Simulation summary

CsIn₂I₃ [C2/c]
functional: r2SCAN+rVV10
barycentre of the filled part of the I 5p band referenced to the valence band edge E_v: -2.08 eV

Ho₂FeGa₈ [P4/mmm]
functional: r²SCAN
formation energy: -0.4 eV per atom

La3SbO4Cl4 [Pmm2]
functional: r²SCAN
formation energy: -3.0 eV per atom

Li₂RaMg(PO₄)₂ [P3̄]
functional: r²SCAN
electron DOS mass m_de: 0.47 m_e
effective density of states in the conduction band at 300 K: 8e+18 per cm³
energy offset of the second conduction band from the first: 1.80 eV
effective hole mass: 3.7 m_e
valence-band density-of-states effective mass: 5.9 m_e
300 K effective density of valence-band states N_V: 3.6e+20 per cm³

TaRh₆Be₅ [Immm]
functional: r²SCAN
reflectance dip wavelength: 470 nm
dip reflectance: 47 %

La₅NiIn₂ [Pbam]
functional: r²SCAN
La 5d partial density of states at the Fermi level per eV per La atom: 0.99
La 4f partial density of states at the Fermi level per eV per La atom: 0.11
Ni 3d partial density of states at the Fermi level per eV per Ni atom: 0.32
In 5s partial density of states at the Fermi level per eV per In atom: 0.026
In 5p partial density of states at the Fermi level per eV per In atom: 0.75

TiTaWIr [F-43m]
functional: r²SCAN
R(450 nm): 59 %
R(550 nm): 63 %
R(633 nm): 67 %
R(650 nm): 65 %

CoRuAlSi [Pmmm]
functional: r²SCAN
number of electrons in occupied 3d states per Co atom: 8.1
DOS-weighted average of E − E_F over occupied Co 3d states: -2.29 eV
number of electrons in occupied 4d states per Ru atom: 7.7
DOS-weighted average of E − E_F over occupied Ru 4d states: -3.60 eV
number of electrons in occupied 3p states per Al atom: 2.1
DOS-weighted average of E − E_F over occupied Al 3p states: -5.16 eV